Simulation summary

We ran r2SCAN on the (11-20) surface plane of Li4Ag4In (No. 164) and found that its electron work function is 3.66 eV.
We ran r2SCAN on the (111) surface plane of HfNb2Mo (No. 225) and found that its electron work function is 3.54 eV.
When the (001) surface plane of NbMoNi6 (No. 25) (non-spin-polarized) is calculated with r2SCAN, the surface energy is 2.40 J m-2.
We ran r2SCAN on the (101) surface of LaAu (Pnma) and found that its electron work function is 2.39 eV.
When Ag6CdBr8 (Fm-3m) is calculated with r2SCAN+rVV10, the K0 is 42 GPa.
We ran r2SCAN on Ta12Al8CN3 (No. 155) (non-spin-polarized) and found that its D_calc is 11.73 g/cm³, its E_coh per atom is 6.77 eV/atom and its Fermi-level density of states is 0.47 per eV per atom.
We ran r2SCAN on Ba5Sb2O2 (No. 123) and found that its D_calc is 5.27 g/cm³, its decomposition energy (negative if stable) is 38 meV per atom and its E_coh per atom is 4.30 eV/atom.
When V4Pd5 (No. 139) is calculated with r2SCAN, the largest atomic magnetic moment is 1.54 μB, the saturation magnetic polarisation Js is 0.00 T, the unsigned degree of spin polarisation at EF is 0.00 % and the magnetic energy difference ΔE = E_other − EFM (lowest-energy other order) is -47 meV per magnetic atom.
We ran r2SCAN on Tb4GaS3 (No. 221) and found that its K0 is 88 GPa.
We ran r2SCAN+rVV10 on Sb4Te3S3 (Cm) and found that its theoretical electronic band gap is 0.20 eV.
When HfTe7S8O32 (No. 1) is calculated with HSE06, the theoretical electronic band gap is 4.22 eV.
When interstitial H in In2AsP (P-4m2) is calculated with the study of a defect (r2SCAN+rVV10, against HSE06's band edges), the E_f(defect) at EF = (EV + EC)/2 for the most favorable chemical potentials is 1.36 eV.
We ran HSE06 on Sr3Ga2O6 (I4/mmm) and found that its theoretical electronic band gap is 2.89 eV.
When a neutral Tl vacancy in Tl3AgTe2 (P21/c) is calculated with r2SCAN+rVV10, the change in net magnetic moment per vacancy is 0.00 μB.
When Zn6VO4(PO4)3 (No. 1) is calculated with HSE06, the theoretical electronic band gap is 5.18 eV.
We ran PBEsol on Ti2GeSi (No. 11) and found that its K0 is 147 GPa.
When the (110) surface plane of lanthanum gallium garnet (No. 230) is calculated with r2SCAN, the E_vac − E_VBM is 6.24 eV.
When a neutral Sc vacancy in Sc2RuHg (P4/mmm) is calculated with r2SCAN, the change in net magnetic moment per vacancy is 0.00 μB.
We ran r2SCAN+rVV10 on SnV2O7 (No. 205) and found that its Wulff shape elongation is 1, its Wulff shape flatness is 1, its fraction of the Wulff shape covered by the predominant {hkl} family is 100 %, its Wulff-shape surface energy Σγ_hkl A_hkl/ΣA_hkl is 0.66 J m-2, its E_f of a 5 nm nanoparticle is -2.204 eV/atom and its Wulff shape sphericity Ψ is 0.806.
We ran HSE06 on YMoN3 (No. 15) and found that its volume is 15.0 Å^3/atom.
We ran r2SCAN on Ag4TeO5 (C2/c) and found that its heat of formation is -0.54 eV/atom.
We ran r2SCAN, against HSE06's band edges on vanadium on the iridium site in Ir3Si5 (No. 14) and found that its ionization energy of the deepest defect level, measured from the nearer band edge is 0.50 eV.
When the (11-22) surface plane of BaMg2 (No. 194) is calculated with r2SCAN, the electron work function is 2.74 eV.
When Tb4PTe3 (No. 65) is calculated with r2SCAN, the shear modulus of elasticity is 40 GPa and the Young's modulus is 101 GPa.